Computed values

Compound  Space group  System  Method  Remark  Result
monoclinic Mn4OsSi  P2/m  -  PBEsol  doubtful: it relaxed to a cell whose proportions differ from the given one's by over 8%  total magnetic moment per atom 0.16 μB per atom
monoclinic Cd2ZnSeSTe  Cm  -  Stillinger-Weber (force field)  -  arithmetic mean of the Voigt and Reuss shear moduli 29.32 GPa; polycrystalline Young's modulus (Hill) 75.70 GPa; highest Gamma-point phonon wavenumber of the calculated cell 392.4 cm⁻¹; Cd2ZnS2Te–Cd2ZnSe2Te mixing energy (P3m1 endmembers as reference) 0.991 meV atom⁻¹; VRH Poisson's ratio 0.291; polycrystalline longitudinal elastic wave velocity v_l 4.262 km/s
ZrCu7Al5  C2  -  r²SCAN  -  a-axis length 9.770 Å; b 8.525 Å; lattice parameter c 4.879 Å
cubic LaRh3In4  Im-3m  -  HISS  -  density of states within about 0.4 eV of the Fermi energy 0.683 states/eV per atom
MgZn2Te3  Cmc21  (110) surface, 12.8 Å film  r²SCAN  -  ionization potential (IP) 5.72 eV
monoclinic SiGe2N4  P2_1/m  -  r²SCAN  -  a-axis length 7.876 Å; b 3.020 Å; lattice parameter c 7.900 Å
Sc2InS  R-3m  (11-20) surface, 3.5 Å film  r²SCAN  -  surface energy 1.19 J m⁻²
hexagonal IrAl3  P6_3/mmc  -  HSE06  -  computed bandgap 0.00 eV
monoclinic Co5NiAl6  P2/m  (1 0 0) facet, 12.0 Å thick film  MEAM (force field)  -  surface energy 1.64 J m⁻²
rhombohedral BaZrP2  R-3m  -  PBEsol  -  C13 56.28 GPa; C33 153.4 GPa; C44 62.96 GPa; VRH Poisson's ratio 0.256; polycrystalline longitudinal elastic wave velocity v_l 5.189 km/s; transverse acoustic velocity v_T in polycrystalline form 2.972 km/s
ZrNi2Si  -  (10-10) surface slab, roughly 10 angstroms thick, using the ordered phase's crystallographic axes, outermost nickel atoms replaced by platinum  N12  -  work function Φ 3.67 eV
monoclinic Sc3Hf2ZrN6  C2/m  (0 1 0) facet, 14.3 Å thick film  HSEsol  -  density of states within about 0.2 eV of the Fermi energy 0.280 states/eV per atom
tetragonal ScHfRhZn  P4mm  -  PET-OMat-S (machine-learned potential)  -  volume 17.9 Å^3/atom
trigonal Hf3Zr3FeBi2  P31m  -  r²SCAN  doubtful: the cell's symmetry or starting geometry may have kept it from a lower structure  density of states within about 0.4 eV of the Fermi energy 0.853 states/eV per atom
hexagonal V4ZnGeC2  P-6m2  -  LDA  doubtful: it includes the strain energy of another functional's geometry  formation energy -0.50 eV atom⁻¹
Mg2MnO3  C2/m  -  PBEsol  -  largest single-site spin moment (m_max) 4.216 μB
tetragonal dirubidium chromium tetrachloride (Rb2CrCl4)  I4/mmm  (0 0 1) facet, 7.9 Å thick film  PBEsol+U  -  density of states within about 0.2 eV of the Fermi energy 0.056 states/eV per atom; spin polarization near E_F 100 %; largest single-site spin moment (m_max) 3.848 μB
Ruddlesden-Popper Ba2ZrO4  I4/mmm  carbon atom occupying an oxygen lattice site (C_O) (next to 2 Zr), substitution level 1/20  MGGAC  -  M_tot per cell 2.014 μB
monoclinic Cu2ZnGeS3Te  Cm  neutral zinc-site vacancy (V_Zn), vs. pure elements, 32 atoms/cell  r²SCAN  -  formation enthalpy 1.70 eV
monoclinic Sn3Ge2Si7  Pm  carbon atom occupying a germanium lattice site (C_Ge) (next to 2 Si and 2 Sn), substitution level 1/4  PBEsol  -  substitution energy 1.60 eV
cubic Cr12Pd3Rh  Fm-3  -  revTPSS  -  density of states within about 0.4 eV of the Fermi energy 1.306 states/eV per atom
BaMg3La2  P4/mmm  -  r²SCAN  -  density of states within about 0.4 eV of the Fermi energy 0.970 states/eV per atom
trigonal GaAl3As2Sb2  P3m1  -  r²SCAN  -  formation energy -0.36 eV atom⁻¹
monoclinic Rb2CoI4  P2_1/m  -  LDA+U  -  largest single-site spin moment (m_max) 2.454 μB